Simulation summary

Q: What does PBE give for MgZnAl4O8 (F-43m)?
A: The lattice constant a is 8.172 Å, the density is 3.963 g/cm³, the mean distance to the nearest neighbour is 1.939 Å, the shortest distance from O to its first shell of neighbours is 1.932 Å and the longest distance from O to its first shell of neighbours is 1.973 Å.

Q: What does r2SCAN give for TlBiS2 (thallium bismuth sulfide) (R-3m, #166) (under 4 GPa pressure)?
A: The calculated band gap is 0.42 eV.
Measurements on TlBiS2 (R-3m) at ambient pressure find a band gap of 0.4 eV.

Task: estimate the WC result for Sn2GeSi (R3m, #160) (under 0.5 GPa pressure).
Answer: calculated band gap 0.00 eV

Q: What does MACE-MPA-0 (machine-learned potential) give for RuIr3O8 (R-3, #148)?
A: The bulk modulus is 264 GPa.